- GeBrCl (P-1): r²SCAN+rVV10 shifted to the HSE06 gap n(589 nm) at 21° from c 2.11, 589 nm refractive index along an indicatrix axis inclined at 41° to a 2.27, n(589 nm) at 20° from the b axis 2.45
- AlCuGeS₄ (I-4): r²SCAN shifted to the HSE06 gap ordinary refractive index at 589 nm 2.66, refractive index along the c axis at 589 nm 2.57
- MgAgCsBr₄ (P2₁/m): r²SCAN+rVV10 shifted to the HSE06 gap 589 nm refractive index along an indicatrix axis inclined at 37° to a 1.82, refractive index along the b axis at 589 nm 1.82, n(589 nm) at 13° from c 1.85
- Ca₂RbCl₅ (Immm): r²SCAN+rVV10 shifted to the HSE06 gap RI at 589 nm (along a) 1.70, refractive index along the b axis at 589 nm 1.72, refractive index along the c axis at 589 nm 1.72
- Ca(VO)₂(PO₄)₂·4H₂O (P1): r²SCAN+U shifted to the HSE06 gap 589 nm refractive index along an indicatrix axis inclined at 29° to a 1.68, n(589 nm) at 30° from the b axis 1.68, refractive index at 589 nm nearly normal to the ab plane 1.82
- C₇H₁₄NNaO₉P₂ (P-1): r²SCAN+rVV10 shifted to the HSE06 gap 589 nm refractive index along an indicatrix axis inclined at 40° to a 1.57, n(589 nm) at 47° from the b axis 1.70, n(589 nm) at 6° from c 1.73
- TcK₂O₄ (C2/m): r²SCAN shifted to the HSE06 gap refractive index at 589 nm nearly normal to the ab plane 1.79, 589 nm refractive index along an indicatrix axis inclined at 16° to a 1.86, n(589 nm) at 16° from the b axis 1.87
- CoRb₃O₄ (Imm2): r²SCAN+U shifted to the HSE06 gap RI at 589 nm (along a) 1.91, refractive index along the b axis at 589 nm 1.91, refractive index along the c axis at 589 nm 1.90
- CdInF5 (C2/c): r²SCAN shifted to the HSE06 gap refractive index along the c axis at 589 nm 1.47, refractive index along the b axis at 589 nm 1.49, refractive index along a* (λ = 589 nm) 1.49
- FeZnI₄ (I-4): r²SCAN+U+rVV10 shifted to the HSE06 gap ordinary refractive index at 589 nm 2.15, refractive index along the c axis at 589 nm 2.14
- CuAgF₃ (P-1): r²SCAN shifted to the HSE06 gap n(589 nm) at 47° from the b axis 1.81, 589 nm refractive index along an indicatrix axis inclined at 48° to a 1.85, n(589 nm) at 39° from c 1.89
- C5H11NNiO7S (P21): r²SCAN+rVV10 shifted to the HSE06 gap 589 nm refractive index along an indicatrix axis inclined at 31° to a 1.63, n(589 nm) at 45° from c 1.68, refractive index along the b axis at 589 nm 1.70